Simulation summary

GGA-PBEsol run on Ga2In2Te3S (Cmmm, No. 65) finished: formation energy = -0.32 eV/atom
PET-OMAD-S (machine-learned potential) run on Pd2Ge3 (P6_3/mmc, No. 194) finished: formation energy = -0.33 eV/atom
r²SCAN run on Sc5SiTe4 (I4/m, No. 87) finished: formation energy = -1.26 eV/atom
OFR2 run on SnPd4Sb (P4mm, No. 99) finished: formation energy = -0.43 eV/atom
vdW-DF-cx run on ZnCa4Te5 (R-3m, No. 166) (remark: doubtful: it includes the strain energy of another functional's geometry) finished: formation energy = -1.41 eV/atom
SOGGA run on Hg3MgSTe3 (Pmm2, No. 25) (remark: doubtful: it includes the strain energy of another functional's geometry) finished: formation energy = -0.32 eV/atom
GGA-PBEsol run on NiPtW6 (P4/mmm, No. 123) finished: formation energy = 0.08 eV/atom
AM05 run on Ba2CdPBi (Cmc2_1, No. 36) (remark: doubtful: it includes the strain energy of another functional's geometry) finished: formation energy = -0.78 eV/atom
r²SCAN run on Ti5NbCu6 (Immm) finished: formation energy = -0.05 eV/atom
PET-OMat-S (machine-learned potential) run on Co2Cu13 (C2/m, No. 12) finished: formation energy = 0.09 eV/atom
r2SCAN+rVV10 run on Co2Pt7 (P-31m) finished: formation energy = -0.11 eV/atom
GGA-PBEsol run on Ca2AlBiO6 (I4/m) finished: formation energy = -2.35 eV/atom